Computed values

We ran r²SCAN+rVV10 on ScBr3 (space group R-3, no. 148) (temperature: 300 K) and found that its κph is 1.8 W m-1 K-1, its isotopically pure lattice thermal conductivity is 1.8 W m-1 K-1, its κph with boundary scattering for 100 nm grains is 1.4 W m-1 K-1, its lattice thermal diffusivity (D_lat) is 1.4 mm²/s, its isochoric volumetric heat capacity is 1.32 MJ/(m³ K) and its Cv-weighted anharmonic phonon linewidth as % of frequency is 2.3.
We ran r²SCAN on Ba5Au2O8 (space group I4/mmm, no. 139) (temperature: 600 K) and found that its κph ∥ a is 1.3 W m-1 K-1, its κL along b is 1.3 W m-1 K-1 and its lattice thermal conductivity along the c axis is 1.4 W m-1 K-1.
We ran r²SCAN on MgZnO2 (space group I-42d) (at 600 K) and found that its κph is 13 W m-1 K-1, its isotopically pure lattice thermal conductivity is 13 W m-1 K-1, its κph with boundary scattering for 100 nm grains is 8.0 W m-1 K-1, its lattice thermal diffusivity (D_lat) is 4.0 mm²/s, its isochoric volumetric heat capacity is 3.26 MJ/(m³ K) and its Cv-weighted anharmonic phonon linewidth as % of frequency is 2.0.
When La2ScVS6 (space group P21/c, no. 14) (temperature: 300 K) is calculated with r²SCAN, the κph is 2.6 W m-1 K-1, the isotopically pure lattice thermal conductivity is 2.6 W m-1 K-1, the κph with boundary scattering for 100 nm grains is 1.9 W m-1 K-1, the lattice thermal diffusivity (D_lat) is 1.5 mm²/s, the isochoric volumetric heat capacity is 1.74 MJ/(m³ K) and the Cv-weighted anharmonic phonon linewidth as % of frequency is 2.1.
We ran r²SCAN+rVV10 on As2Se3 (space group C2/m, no. 12) (temperature: 300 K) and found that its κph ∥ a is 0.65 W m-1 K-1, its κL along b is 2.4 W m-1 K-1 and its lattice thermal conductivity along the c axis is 0.99 W m-1 K-1. In the lab, As2Se3 (amorphous) shows a thermal conductivity of 0.205 W/(m K).
We ran r²SCAN+U on BaNi3FeO8 (space group C2/m, no. 12) (temperature: 300 K) and found that its κph is 13 W m-1 K-1, its isotopically pure lattice thermal conductivity is 13 W m-1 K-1, its κph with boundary scattering for 100 nm grains is 9.4 W m-1 K-1, its lattice thermal diffusivity (D_lat) is 6.0 mm²/s, its isochoric volumetric heat capacity is 2.18 MJ/(m³ K) and its Cv-weighted anharmonic phonon linewidth as % of frequency is 0.91.
We ran r²SCAN+rVV10 on WTe2 (space group Pmn21) (at 600 K) and found that its κph ∥ a is 5.7 W m-1 K-1, its κL along b is 7.3 W m-1 K-1 and its lattice thermal conductivity along the c axis is 0.61 W m-1 K-1.
When Ba2Zn2Sb2O (space group P63/mmc, no. 194) (temperature: 300 K) is calculated with r²SCAN+rVV10, the κph is 3.3 W m-1 K-1, the isotopically pure lattice thermal conductivity is 3.4 W m-1 K-1, the κph with boundary scattering for 100 nm grains is 2.4 W m-1 K-1, the lattice thermal diffusivity (D_lat) is 2.2 mm²/s, the isochoric volumetric heat capacity is 1.51 MJ/(m³ K) and the Cv-weighted anharmonic phonon linewidth as % of frequency is 1.6.
We ran r²SCAN on PbB2O3F2 (space group P31m, no. 157) (temperature: 300 K) and found that its κph is 8.8 W m-1 K-1, its isotopically pure lattice thermal conductivity is 8.9 W m-1 K-1, its κph with boundary scattering for 100 nm grains is 5.3 W m-1 K-1, its lattice thermal diffusivity (D_lat) is 3.6 mm²/s, its isochoric volumetric heat capacity is 2.42 MJ/(m³ K) and its Cv-weighted anharmonic phonon linewidth as % of frequency is 1.2.
We ran r²SCAN on Li3VO4 (space group Pnma) (at 600 K) and found that its κph ∥ a is 4.7 W m-1 K-1, its κL along b is 6.3 W m-1 K-1 and its lattice thermal conductivity along the c axis is 5.9 W m-1 K-1.
We ran r²SCAN on YIn(PO4)2 (space group I-4m2) (at 600 K) and found that its κph ∥ a is 3.3 W m-1 K-1, its κL along b is 3.3 W m-1 K-1 and its lattice thermal conductivity along the c axis is 4.4 W m-1 K-1.
When SrMgP3O2N5 (space group P21/c, no. 14) (temperature: 300 K) is calculated with r²SCAN, the κph ∥ a is 3.8 W m-1 K-1, the κL along b is 4.3 W m-1 K-1 and the lattice thermal conductivity along the c axis is 3.1 W m-1 K-1.
We ran r²SCAN+rVV10 on GaSiTe (space group R-3m, no. 166) (temperature: 300 K) and found that its κph ∥ a is 34 W m-1 K-1, its κL along b is 34 W m-1 K-1 and its lattice thermal conductivity along the c axis is 2.4 W m-1 K-1.
When DyGaO3 (space group Pnma) (at 600 K) is calculated with r²SCAN, the κph is 3.6 W m-1 K-1, the isotopically pure lattice thermal conductivity is 3.6 W m-1 K-1, the κph with boundary scattering for 100 nm grains is 2.9 W m-1 K-1, the lattice thermal diffusivity (D_lat) is 1.0 mm²/s, the isochoric volumetric heat capacity is 3.54 MJ/(m³ K) and the Cv-weighted anharmonic phonon linewidth as % of frequency is 5.0.
When SrHg2O2Cl2 (space group P21/c) (at 600 K) is calculated with r²SCAN, the κph is 0.64 W m-1 K-1, the isotopically pure lattice thermal conductivity is 0.64 W m-1 K-1, the κph with boundary scattering for 100 nm grains is 0.58 W m-1 K-1, the lattice thermal diffusivity (D_lat) is 0.33 mm²/s, the isochoric volumetric heat capacity is 1.95 MJ/(m³ K) and the Cv-weighted anharmonic phonon linewidth as % of frequency is 7.4.
We ran r²SCAN on SrScRuO6 (space group P312, no. 149) (temperature: 300 K) (remark: metallic, and in good metals electrons carry most of the heat; the lattice part leaves out scattering by electrons, so may be too high) and found that its κph ∥ a is 2.5 W m-1 K-1, its κL along b is 2.5 W m-1 K-1 and its lattice thermal conductivity along the c axis is 1.7 W m-1 K-1.
When Sr2YRuO6 (space group P21/c) (at 300 K) is calculated with r²SCAN, the κph ∥ a is 2.9 W m-1 K-1, the κL along b is 3.0 W m-1 K-1 and the lattice thermal conductivity along the c axis is 3.2 W m-1 K-1.
We ran r²SCAN on Ca3FeN3 (space group P63/m, no. 176) (temperature: 600 K) and found that its κph is 3.1 W m-1 K-1, its isotopically pure lattice thermal conductivity is 3.1 W m-1 K-1, its κph with boundary scattering for 100 nm grains is 2.4 W m-1 K-1, its lattice thermal diffusivity (D_lat) is 1.3 mm²/s, its isochoric volumetric heat capacity is 2.49 MJ/(m³ K) and its Cv-weighted anharmonic phonon linewidth as % of frequency is 4.8.
We ran r²SCAN+rVV10 on AuAlTe (space group C2/m, no. 12) (temperature: 300 K) (remark: metallic, and in good metals electrons carry most of the heat; the lattice part leaves out scattering by electrons, so may be too high) and found that its κph ∥ a is 5.5 W m-1 K-1, its κL along b is 6.3 W m-1 K-1 and its lattice thermal conductivity along the c axis is 2.7 W m-1 K-1.
When Y2InSbO7 (space group Imma, no. 74) (temperature: 300 K) is calculated with r²SCAN, the κph ∥ a is 2.7 W m-1 K-1, the κL along b is 3.0 W m-1 K-1 and the lattice thermal conductivity along the c axis is 2.3 W m-1 K-1.
We ran r²SCAN+rVV10 on Cs4Au2BiSb (space group Amm2, no. 38) (temperature: 300 K) and found that its κph ∥ a is 0.35 W m-1 K-1, its κL along b is 0.48 W m-1 K-1 and its lattice thermal conductivity along the c axis is 0.33 W m-1 K-1.
We ran r²SCAN on Sm2ReO5 (space group P4/n, no. 85) (temperature: 300 K) and found that its κph is 4.0 W m-1 K-1, its isotopically pure lattice thermal conductivity is 4.1 W m-1 K-1, its κph with boundary scattering for 100 nm grains is 2.7 W m-1 K-1, its lattice thermal diffusivity (D_lat) is 1.6 mm²/s, its isochoric volumetric heat capacity is 2.46 MJ/(m³ K) and its Cv-weighted anharmonic phonon linewidth as % of frequency is 2.2.
When PbZr3O4F6 (space group Fm-3m, no. 225) (temperature: 600 K) is calculated with r²SCAN, the κph is 1.7 W m-1 K-1, the isotopically pure lattice thermal conductivity is 1.7 W m-1 K-1, the κph with boundary scattering for 100 nm grains is 1.6 W m-1 K-1, the lattice thermal diffusivity (D_lat) is 0.51 mm²/s, the isochoric volumetric heat capacity is 3.34 MJ/(m³ K) and the Cv-weighted anharmonic phonon linewidth as % of frequency is 5.1.
When Mn2VO5 (space group C2/c) (at 300 K) is calculated with r²SCAN+U, the κph ∥ a is 4.8 W m-1 K-1, the κL along b is 3.3 W m-1 K-1 and the lattice thermal conductivity along the c axis is 3.4 W m-1 K-1.